Computed values

zirconium nickel germanide ZrNi15Ge4 (P4/mmm) by r²SCAN => C_abs/V of a small sphere in water (400–700 nm) 16 μm²/μm³, C_abs/V of a small sphere in water (700–1350 nm) 2.5 μm²/μm³